{"formula": "ScLa3O6", "sg": "R-3", "xc": "r²SCAN", "net magnetic moment μ [μB/atom]": 0.00}
{"formula": "PdCuSbS3", "sg": "P2_12_12_1", "xc": "r²SCAN", "net magnetic moment μ [μB/atom]": 0.00}
{"formula": "SnCdSbP", "sg": "Cc", "xc": "r2SCAN+rVV10", "net magnetic moment μ [μB/atom]": 0.00}
{"formula": "rubidium hexafluoroantimonate", "sg": "R-3", "xc": "r2SCAN+rVV10", "net magnetic moment μ [μB/atom]": 0.00}